DFT results

We ran HSE06 hybrid DFT on nitrogen vacancy near the Al2O3/GaN(0001) interface (4.1 Å inside GaN from its Ga-polar (0001) interface with Al2O3 (interface 1), bonded to 4 Ga) (remark: one site in one model; a metastable level; this method missed its lab check) and found that its ε(+3/+2) − E_VBM, GaN is 0.52 eV, its thermodynamic transition level (+3/+2), energy below the conduction band edge of GaN is 2.69 eV, its +3/+2 trap level above the valence band edge of amorphous Al2O3 is 0.91 eV, its depth of the (+3/+2) defect level below the conduction band edge of amorphous Al2O3 is 4.53 eV, its ε(+2/+1) − E_VBM, GaN is 0.45 eV and its thermodynamic transition level (+2/+1), energy below the conduction band edge of GaN is 2.76 eV.
When an N vacancy with added F near the interface of SiO2 on the polar faces of GaN (1.3 Å into the GaN from its (0001) gallium-face interface with SiO2 (interface 1)) is calculated with HISS (remark: one site in one model; a metastable level in HSE06; its depth differs with its charge; the same calculation in HSE06 missed its lab check), the ε(+2/+1) − E_VBM, GaN is 2.58 eV and the ε(+1/0) − E_VBM, GaN is 2.47 eV.
When an N vacancy near the interface of pseudomorphic Al0.25Ga0.75N on GaN(0001) (3.5 Å into the Al0.25Ga0.75N from interface 1, the Ga face, (0001), of GaN against Al0.25Ga0.75N, at a site bonded to 1 Al + 3 Ga) is calculated with r2SCAN meta-GGA (remark: one site in one model; the same calculation in HSE06 missed its lab check), the ε(+3/+1) − E_VBM, GaN is 0.06 eV.
When an N vacancy near the interface of Si3N4 on the polar faces of GaN (3.7 Å into the amorphous Si3N4 from interface 1, the Ga face, (0001), of GaN against Si3N4, at a site bonded to 3 Si) is calculated with HSE06 hybrid DFT (remark: one site in one model; a metastable level; the defect moves or rebonds away from this site; includes a wider rearrangement of the stack; not converged with the cell's size; this method missed its lab check), the ε(+1/0) − E_VBM, GaN is 2.75 eV, the thermodynamic transition level (+1/0), energy below the conduction band edge of GaN is 0.46 eV, the +1/0 trap level above the valence band edge of amorphous Si3N4 is 2.32 eV, the depth of the (+1/0) defect level below the conduction band edge of amorphous Si3N4 is 2.12 eV, the ε(0/-1) − E_VBM, GaN is 2.18 eV and the thermodynamic transition level (0/-1), energy below the conduction band edge of GaN is 1.03 eV.